Compound & Space group & System & Method & Result & experiment \\
\hline
löllingite-type RuAs$_{2}$ & - & +2.4% biaxial strain in the (001) plane, other dimensions held & MACE-MPA-0 (machine-learned potential) & min. optical phonon freq. at Γ (imag. as negative) 112.0 cm^-1 & - \\
BaCdF$_{4}$ & R$\bar{3}$m & - & DFT-PBEsol & min. optical phonon freq. at Γ (imag. as negative) 56.69 cm^-1 & - \\
Si$_{8}$C$_{7}$Ge & Pm & - & PET-OMAD-S (machine-learned potential) & min. optical phonon freq. at Γ (imag. as negative) 114.8 cm^-1 & - \\
ZnSiAs$_{2}$ & I$\bar{4}$2d & on the lattice of CdSiAs2 & DFT (LDA) & min. optical phonon freq. at Γ (imag. as negative) 80.60 cm^-1 & - \\
YScGaN3 & P3m1 & -3.6% biaxial strain in the (0001) plane & DFT-PBEsol & min. optical phonon freq. at Γ (imag. as negative) 104.7 cm^-1; ⟨ε$_{∞}$⟩ 10.26; directionally averaged long-wavelength refractive index 3.203 & - \\
TiNbRh4Al2 & Pmm2 & - & PET-OMat-S (machine-learned potential) & min. optical phonon freq. at Γ (imag. as negative) 96.77 cm^-1 & - \\
Au$_{2}$Mg & I4/mmm & - & MACE-MPA-0 (machine-learned potential) & min. optical phonon freq. at Γ (imag. as negative) 76.42 cm^-1 & - \\
anatase-type ZrO$_{2}$ & - & - & DFT-PBEsol & min. optical phonon freq. at Γ (imag. as negative) 128.2 cm^-1; ⟨ε$_{∞}$⟩ 4.476 & ZrO2 (phase not stated): electronic permittivity = 4.8 (refractive index squared) \\
HfSSe & P$\bar{3}$m1 & - & PET-OMat-S+D3(BJ) (machine-learned potential) & min. optical phonon freq. at Γ (imag. as negative) 26.87 cm^-1 & - \\
ScTlS$_{2}$ & P6$_{3}$/mmc & - & DFT-PBEsol & min. optical phonon freq. at Γ (imag. as negative) 34.76 cm^-1; ⟨ε$_{∞}$⟩ 9.396; directionally averaged long-wavelength refractive index 3.065 & - \\
monoclinic Ge₄SSeTe₂ & P2/m & - & DFT-PBE & min. optical phonon freq. at Γ (imag. as negative) -120.1 cm^-1 & - \\
tetragonal SrTiO$_{3}$ & I4/mcm & +2% uniaxial strain along [001], other dimensions held & DFT-PBEsol & min. optical phonon freq. at Γ (imag. as negative) -184.0 cm^-1 & - \\